Calculated properties

With r²SCAN+rVV10 with HSE06 band edges, we obtain for an Er dopant on a Ge site in cristobalite-like GeSe₂ (I-42d) (with the pure elements as reservoirs) (remark: not converged with the cell's size; the guest's 4f shell is frozen; not checked against measurements) a midgap formation energy of -2.80 eV and a favored charge state for the Fermi level at the gap center of -1 e.

With rev-vdW-DF2 with HSE06 band edges, we obtain for a substitutional arsenic impurity at the tantalum site (As_Ta) in orthorhombic Ta₂Bi₂SrO₉ (Cmc2₁) (with the pure elements as reservoirs) (remark: not checked against measurements) a midgap formation energy of 6.60 eV and a favored charge state for the Fermi level at the gap center of 0.00 e.

Calculations on a substitutional lanthanum impurity at the niobium site (La_Nb) in B-Nb₂O₅ (with the pure elements as reservoirs) with HSE06 (remark: a hybrid suits this metal reservoir poorly; not checked against measurements) yield a midgap formation energy of 1.87 eV, a favored charge state for the Fermi level at the gap center of -2 e, a defect formation energy at the valence band maximum (q = +2) of -0.30 eV, a defect formation energy at the valence band maximum (q = +1) of 1.09 eV, a defect formation energy at the valence band maximum (q = 0) of 2.54 eV and a defect formation energy at the valence band maximum (q = -2) of 5.95 eV.

Calculations on interstitial F in rock-salt PbSe (Fm-3m) (with the pure elements as reservoirs) with rev-vdW-DF2 with HSE06 band edges (remark: a lower state may be missing; not checked against measurements) yield a midgap formation energy of -2.48 eV and a favored charge state for the Fermi level at the gap center of -1 e.

Calculations on Br on O's site in WO3 (P21/c) (on the 4e site with 2 W neighbours at a mean 1.97 Å, with the pure elements as reservoirs) with r²SCAN with HSE06 band edges (remark: not checked against measurements) yield a midgap formation energy of 2.26 eV and a favored charge state for the Fermi level at the gap center of 1 e.

With HSE06, we obtain for the argon interstitial (Arᵢ) in wurtzite InN (P6₃mc) (with the pure elements as reservoirs) (remark: an unsure finite-size correction; a lower state may be missing; not checked against measurements) a midgap formation energy of 6.39 eV, a favored charge state for the Fermi level at the gap center of 0.00 e and a defect formation energy at the valence band maximum (q = 0) of 6.39 eV.

With rev-vdW-DF2 with HSE06 band edges, we obtain for a substitutional titanium impurity at the aluminum site (Ti_Al) in luzonite-type Ga₀.₇₅Al₀.₂₅As (an ordered alloy, with the pure elements as reservoirs) (remark: not checked against measurements) a midgap formation energy of 1.11 eV and a favored charge state for the Fermi level at the gap center of 1 e.

With rev-vdW-DF2 with HSE06 band edges, we obtain for Br on S's site in Ge4SeS3 (P-1) (an ordered alloy, on the 2i site with 3 Ge neighbours at a mean 2.44 Å, with the pure elements as reservoirs) (remark: not checked against measurements) a midgap formation energy of 0.50 eV and a favored charge state for the Fermi level at the gap center of 1 e.